amorphous HfO2 with 6.7 OH per nm², N atom (bonded to H and 2 C, and to Hf of the surface) of intact adsorbed HNEt2, coverage 0.84 per nm² / PBEsol ΔSCF on r2SCAN+rVV10 geometries (remark: its lab check passed, but had no case like this; one small patch, and a learned potential made the glass) / N 1s core ionization energy (relative to the vacuum level of the surface with no adsorbate, calibrated using one experimental peak): 404.33 eV
non-crystalline In–Ga–Zn oxide with [In]:[Ga]:[Zn] = 5:1:3, O atom (bonded to 3 In and 1 Zn; 2.55 Å from the defect) at an O vacancy (charge 0; the missing O was bonded to 3 In and 1 Zn; nearest metals Zn at 1.7 Å, In at 2.0 Å, In at 2.2 Å, In at 2.8 Å and Zn at 3.0 Å) / DFT-r2SCAN (remark: not checked against measurements; a learned potential made the glass; it may ionize in a larger cell; with the core hole its sign may differ) / O 1s BE shift (initial state only) vs. mean O BE of the defect-free film: -0.20 eV / initial-state oxygen 1s core-electron binding energy minus that of the same atom without the defect: 0.08 eV